DFT results

Calculations on a Zn atom (bonded to 3 O and 1 H; to 4 O without the defect; 1.76 Å from the defect) at an O vacancy holding one H (charge +1; as H on metal; the missing O was bonded to 1 In and 3 Zn; nearest metals Zn at 1.9 Å, Zn at 1.9 Å, Zn at 2.3 Å, In at 2.4 Å and Ga at 3.6 Å) in amorphous InGaZnO4 generated with a cooling rate of 270 K/ps with r2SCAN meta-GGA (remark: not checked against measurements; a learned potential made the glass; without the cell's charged background, about 0.2 eV higher per unit of positive charge; with the core hole its sign may differ) yield an initial-state Zn 1s core-level binding energy shift relative to the Zn average in the defect-free film of 1.10 eV and a Zn 1s binding energy shift without final-state effects, relative to the same atom in the absence of the defect of 0.88 eV.

Calculations on a Zn atom (bonded to 3 O; 1.51 Å from the defect) at an O vacancy (charge 0; the missing O was bonded to 1 In, 1 Ga and 1 Zn; nearest metals Zn at 1.5 Å, Ga at 1.6 Å, In at 2.5 Å, Ga at 3.1 Å and Ga at 3.1 Å) in amorphous indium gallium zinc oxide with an atomic ratio of In:Ga:Zn = 1:3:2 with r2SCAN meta-GGA (remark: not checked against measurements; a learned potential made the glass; with the core hole its sign may differ) yield an initial-state Zn 1s core-level binding energy shift relative to the Zn average in the defect-free film of 0.93 eV and a Zn 1s binding energy shift without final-state effects, relative to the same atom in the absence of the defect of 0.27 eV.

Calculations on a Zn atom (bonded to 4 O; 3.42 Å from the defect) at an O vacancy holding two H (charge 0; as two H on metals; the missing O was bonded to 4 Zn; nearest metals Zn at 1.7 Å, Zn at 1.8 Å, Zn at 2.8 Å, Zn at 2.9 Å and Zn at 3.7 Å) in a-GaZnO (Ga:Zn = 1:5) with r2SCAN meta-GGA (remark: not checked against measurements; a learned potential made the glass; with the core hole its sign may differ) yield an initial-state Zn 1s core-level binding energy shift relative to the Zn average in the defect-free film of -0.24 eV and a Zn 1s binding energy shift without final-state effects, relative to the same atom in the absence of the defect of -0.04 eV.

With r2SCAN meta-GGA, we obtain for a Zn atom (bonded to 4 O; 3.94 Å from the defect) at an O vacancy holding one H (charge -1; as H on metal; the missing O was bonded to 1 In, 1 Ga and 1 Zn; nearest metals Ga at 2.0 Å, In at 2.1 Å, Zn at 2.4 Å, In at 3.2 Å and Zn at 3.5 Å) in amorphous In-Ga-Zn oxide (In:Ga:Zn = 1:1:4) (remark: not checked against measurements; a learned potential made the glass; it may ionize in a larger cell; metals trap two of the electrons, and in HSE06 such forms are almost never as stable as charge +1; without the cell's charged background, about 0.2 eV higher per unit of positive charge; with the core hole its sign may differ) an initial-state Zn 1s core-level binding energy shift relative to the Zn average in the defect-free film of 0.10 eV and a Zn 1s binding energy shift without final-state effects, relative to the same atom in the absence of the defect of -0.20 eV.